Task: estimate the r2SCAN meta-GGA result for SrGaAlS4 in P4/nbm.
Answer: highest polar LO phonon frequency 511 cm^-1

Q: What does r2SCAN+U+rVV10 and HSE06 give for NiCo3O8 in R-3m?
A: The highest polar LO phonon frequency is 726 cm^-1.

Q: What does r2SCAN+U and HSE06 give for LiCrP2O7 in P2_1?
A: The highest polar LO phonon frequency is 1262 cm^-1.

Task: estimate the r2SCAN meta-GGA result for CaC4O4 in I4_1/amd.
Answer: highest polar LO phonon frequency 1655 cm^-1

Task: estimate the r2SCAN meta-GGA result for Ba6ZrO8 in Fm-3m.
Answer: highest polar LO phonon frequency 472 cm^-1

Q: What does r2SCAN+U and HSE06 give for MnVO4 in Imma?
A: The highest polar LO phonon frequency is 911 cm^-1.

Q: What does r2SCAN and r2SCAN+rVV10 give for MgIn2Te4 in I-4?
A: The highest polar LO phonon frequency is 272 cm^-1.

Q: What does r2SCAN and HSE06 give for Sr4Ru2O9 in P321?
A: The highest polar LO phonon frequency is 777 cm^-1.

Task: estimate the r2SCAN and HSE06 result for AgMoTeO6 in P-31c.
Answer: highest polar LO phonon frequency 680 cm^-1

Experimentally, CdSe0.5Te0.5 (alloy, wurtzite, P63mc) has a zone-centre LO phonon of 157 cm⁻¹ (single crystal, 300 K, CdTe-like mode, average of A1 and E1, far-infrared reflectivity).
Q: What does r2SCAN and r2SCAN+rVV10 give for Cd2TeSe in R3m?
A: The highest polar LO phonon frequency is 196 cm^-1.

Q: What does r2SCAN and HSE06 give for O3-KCrS2?
A: The highest polar LO phonon frequency is 356 cm^-1.

Q: What does r2SCAN meta-GGA give for K2Be2Si6O15 in Cmc21?
A: The highest polar LO phonon frequency is 1252 cm^-1.

Q: What does r2SCAN+U and HSE06 give for sarcopside-type Ni3(PO4)2?
A: The highest polar LO phonon frequency is 1163 cm^-1.

Q: What does r2SCAN and r2SCAN+rVV10 give for C10H8ClCuN2S in P-1?
A: The highest polar LO phonon frequency is 3227 cm^-1.

Q: What does r2SCAN meta-GGA give for K2Ca(CO3)2 in R-3m?
A: The highest polar LO phonon frequency is 1558 cm^-1.

Task: estimate the r2SCAN meta-GGA result for Rb2SiP4O13 in P-1.
Answer: highest polar LO phonon frequency 1339 cm^-1